| compound | symmetry | case | functional | result |
|---|---|---|---|---|
| Ni1 Ta2 V3 | R-3m | neutral missing Ta atom (Va_Ta), 24-atom simulation cell, with respect to the elemental phases | SevenNet-0 (machine-learned potential) | defect formation energy 3.51 eV |
| C1 Ge1 Si3 | R3m | Co replacing Si (CoSi) (site 3 of 6), site fraction 1/18 | HSE06 | substitution energy 0.74 eV |